Calculated properties

optB86b-vdW on r²SCAN geometries run on Mo3Si in Pm-3n, interstitial Ti (remark: not checked against measurements; it pushes an atom of Mo off its site) finished: solution energy (against bulk Ti) = 6.19 eV
HSE06 run on GaN, V_Ga–Sc_Ga center, in its lowest form at each charge (remark: not checked against measurements) finished: lowest principal value of the elastic dipole (positive if it expands the crystal) (charge -2, Fermi level at the valence band top) = 8.0 eV, middle principal value of the elastic dipole (positive if it expands the crystal) (charge -2, Fermi level at the valence band top) = 11.5 eV, highest principal value of the elastic dipole (positive if it expands the crystal) (charge -2, Fermi level at the valence band top) = 13.4 eV
binary-encounter-Bethe (BEB) theory on Hartree-Fock orbitals with an ωB97M-V threshold run on gaseous BH(NH2), name: amidohydridoboron (remark: this method missed its lab check) finished: peak total electron-impact ionization cross section = 5.01 Å²
r2SCAN run on zinc-blende GaSb in F-43m, vacancy of Sb next to interstitial H, charge 0, Cs symmetry, local vibrational mode: the highest of 3, mainly a stretch of Ga-H finished: share of the mode's kinetic energy (on the defect's H) = 0.99, angle of the motion from a ⟨111⟩ direction (for the defect's H) = 4 degrees
r2SCAN run on AlOs in Pm-3m, no. 221, Li_Os finished: Bader charge of Li = 0.83 e, magnetic moment of Li = 0 μB, relaxation volume = 1.3 Å³, shortest Li-Al distance = 2.65 Å, shortest Li-Os distance = 2.99 Å
optB86b-vdW run on PtSe2-supported PtSSe layer (S-Pt-Se bottom to top) in AbC AbC registry, sites lettered from the bottom, anions in capitals, strained to a common lattice (remark: not checked against measurements) finished: electrostatic potential step (vacuum above minus below) = 399.7 mV, interlayer shear mode of rigid layers = 28.8 cm-1, interlayer breathing mode of rigid layers = 28.3 cm-1
ωB97M-V/SMD//B3LYP-D4 run on cleavage of the Zr–O bond by aqueous OH⁻ in the Zr(OH)2F-OZr(OH)3 cluster model of ZrO2, 3 further explicit waters, etchant at 1 mol/L, hydrolysis (remark: this method missed its lab check; the metal has fewer neighbors than in many solids, so may react far more easily than its film; the metal may hold too few waters; ωB97M-V's barriers on metals are below measured ones; forms with a further bridge, which can be much lower, were left out) finished: gas-phase electronic part of the Gibbs energy barrier at 25 °C = 55.2 kJ/mol, continuum solvation part of the Gibbs energy barrier at 25 °C = -11.3 kJ/mol, zero-point part of the Gibbs energy barrier at 25 °C = 3.9 kJ/mol, thermal enthalpy part of the Gibbs energy barrier at 25 °C = -3.9 kJ/mol, entropic (-TΔS) part of the Gibbs energy barrier at 25 °C = 7.6 kJ/mol
r²SCAN with a full core hole run on amorphous In-Ga-O with In:Ga = 1:1, mean spectrum of 8 random O atoms, defect-free, quenched sample 8, 1 eV broadening, energy scale calibrated to ZnO's measured peak (remark: not checked against measurements; a learned potential made the glass) finished: peak cross-section of the O K-edge absorption (1st of 2 peaks) = 1.09 Mb, peak cross-section of the O K-edge absorption (2nd of 2 peaks) = 0.84 Mb
r²SCAN molecular dynamics run on amorphous Si2N2O terminated by 1.7 NH2, 3.4 OH and 3.4 NH per nm², recoil ejection of H from the surface, kick along the outward normal to the H atom, which has 1 H-N bond to the surface and is outermost, 1.18 nm² cell at 0 K, one trajectory after a recoil of 5.65 eV (remark: a learned potential made the glass) finished: magnetic moment within the H's atomic spheres (at 1.74 fs) = 0.00 μB, magnetic moment within the H's atomic spheres (at 4.13 fs) = 0.00 μB, magnetic moment within the H's atomic spheres (at 8.95 fs) = 0.33 μB, magnetic moment within the H's atomic spheres (at 16.71 fs) = 0.38 μB, magnetic moment within the H's atomic spheres (at 24.72 fs) = 0.38 μB, magnetic moment within the H's atomic spheres (at 31.74 fs) = 0.38 μB
LAK on r²SCAN geometries run on a-In–Ga–Zn–O with cation ratio In:Ga:Zn = 1:2:1, O atom (bonded to 1 In and 2 Ga; 2.96 Å from the defect) at interstitial H (charge -1; as a hydroxyl; nearest metals In at 2.6 Å, In at 2.6 Å, Ga at 2.7 Å, Ga at 2.8 Å and Ga at 3.0 Å) (remark: such values missed their lab check; a learned potential made the glass; metals trap two of the electrons, and in HSE06 such forms are almost never as stable as charge +1; includes a lasting rearrangement of the glass) finished: quadrupole coupling C_Q of ¹⁷O = 3.95 MHz
r2SCAN run on Si-decorated Σ7(321)/[-111] STGB in bcc-W, substituting for W, 5.32 solute atoms per nm² (remark: the solute changed the boundary's structure) finished: shortest Si-W distance = 2.43 Å, shortest Si-Si distance = 2.74 Å, Bader charge of the Si solute = -0.48 e, expansion normal to the boundary, relative to the clean one = -0.22 Å
r2SCAN run on amorphous In-Ga-O with In:Ga = 2:1, O atom (bonded to 2 In and 1 Ga at 1.84 to 2.11 Å), defect-free, quenched sample 8 (remark: such values missed their lab check; a learned potential made the glass) finished: quadrupole coupling C_Q of ¹⁷O = 4.69 MHz, field-gradient asymmetry η = 0.64
r²SCAN+rVV10//rev-vdW-DF2 run on the reaction Rh(hfac)(CO)2* → Rh(CF3C(O)CC(CF3)O)(CO)2* + H* on Rh(211) precovered with 5.6 NH per nm², 1.78 nm² cell, hfac: hexafluoroacetylacetonate (remark: the same calculation in rev-vdW-DF2 missed its lab check on clean surfaces' barriers; the slab's lower magnetic state isn't used) finished: activation barrier from the adsorbed reactant = 1.24 eV, energy of the transition state relative to the gas-phase reactant = -2.10 eV
r2SCAN run on diamond cubic Si in Fd-3m, Pt on Si's site next to Zn on Si's site, in its lowest form at each charge finished: transition level above valence band (0/-1) = 0.75 eV, pressure coefficient of the transition level's height above the valence band (0/-1) = 9 meV/GPa, pressure coefficient of the transition level's depth below the conduction band (0/-1) = -27 meV/GPa
r2SCAN run on YAG (Al5O12Y3) in Ia-3d, no. 230, Cr_Y (remark: this charge state isn't settled) finished: distance from the Cr atom to its nearest neighbour, O (charge +3) = 1.78 Å, displacement of the Cr atom from the lattice site (charge +3) = 0.60 Å
rev-vdW-DF2 run on reaction Mo((CH3)3CN)2Cl2* → Mo((CH3)3CN)Cl2* + (CH3)3CN* on Mo(110) precovered with 5.7 CH3 per nm², 1.75 nm² cell (remark: this method missed its lab check on clean surfaces' barriers; the barrier may be too high, as the path starts above the reactants' lowest state) finished: energy of the transition state relative to the gas-phase reactant = -1.62 eV, energy of the transition state less that on the clean surface, both relative to the gas = 3.48 eV
PBEsol on r²SCAN geometries run on RuSi in Pm-3m, no. 221, vacancy-mediated tungsten diffusion, on Ru's site, paired with a vacancy of Ru, rich limits set by the pure elements or spontaneous vacancies, ignoring other compounds (remark: the same calculation in r2SCAN missed its lab check; may not be converged with the cell's size; diffusion in real samples may be far faster) finished: activation energy of diffusion with equilibrium vacancies (Ru-rich) = 5.27 eV, activation energy of diffusion with equilibrium vacancies (Si-rich) = 4.35 eV
HSE06 on r²SCAN geometries run on amorphous In-Ga oxide (In:Ga = 3:1), 108 O atoms, defect-free, quenched sample 7 (remark: such values missed their lab check; a learned potential made the glass) finished: mean size of the quadrupole coupling C_Q of ¹⁷O (over all) = 3.69 MHz, mean size of the quadrupole coupling C_Q of ¹⁷O (over the 46 bonded to 3 metals) = 4.97 MHz, mean size of the quadrupole coupling C_Q of ¹⁷O (over the 61 bonded to 4 metals) = 2.74 MHz
PBEsol run on ZrO2 (polar orthorhombic Pca2₁) doped with Gd on 12.5% of the cation sublattice and charge-balanced by vacancies on 3.12% of O sites, clamped to the polar phase's (001) plane at 0% biaxial strain, in its own lowest orientation, one quasi-random Zr28Gd4O62 cell (remark: not checked against measurements; a more distorted form of the stress-free polar phase is lower) finished: energy relative to the polar Pca21 film = 0.0 meV per formula unit
optB88-vdW//rev-vdW-DF2 run on NiCl2* → NiCl* + Cl* on δ-Ni2Si(100) (axes b < a < c), Ni termination, 22.9 Ni per nm² precoverage, 1.05 nm² cell (remark: this method puts whole depositions too far uphill; a bond is so stretched that an adsorbate may be little more than its pieces; an adsorbed state may be short-lived; it may split as it lands) finished: reaction energy (each species adsorbed separately) = -0.20 eV
HSE06 run on 4H-CSi in P63mc, no. 186, Hg_Si, 4H polytype, charge -1, spin 1/2, on the hexagonal site of Si, about C1 symmetry, nucleus: C with 3 Si at 1.84 to 1.85 Å and 1 Hg at 2.22 Å, with the most spin finished: isotropic ¹³C hyperfine coupling a = 37.6 MHz, axial ¹³C hyperfine coupling b (A∥ = a + 2b) = 38.1 MHz, net spin on the atom (in its Voronoi cell) = 0.394 electrons, net s spin on the atom (in its PAW sphere) = 0.012 electrons, net p spin on the atom (in its PAW sphere) = 0.214 electrons
r²SCAN+rVV10 run on bare Cu(111) slab, Cl atom (bonded to Si) of intact adsorbed SiCl3, coverage 1.14 per nm² finished: bond length Cl-Si = 2.06 Å, height above the adsorbate-free surface's top heavy atom = 3.5 Å
r²SCAN on HSE06 geometries run on GaP, Ti_Ga, charge 0, spin 1/2, about D2 symmetry, nucleus: Ga with 4 P at 2.36 to 2.37 Å, 3.88 Å from the atom with the most spin, mean of 4 alike finished: net spin on the atom (in its Voronoi cell) = -0.001 electrons
rev-vdW-DF2 run on transition state for diffusion of H into the Si/Ti-terminated C54-TiSi2(131) surface, axes a < b < c, 1.4 H atoms/nm², between its most stable site up to 2.15 Å deep and that 2.15 to 4.3 Å deep finished: vibrational frequency of H in the fixed host (lower of two modes across the path) = 590 cm⁻¹, vibrational frequency of H in the fixed host (higher of two modes across the path) = 1137 cm⁻¹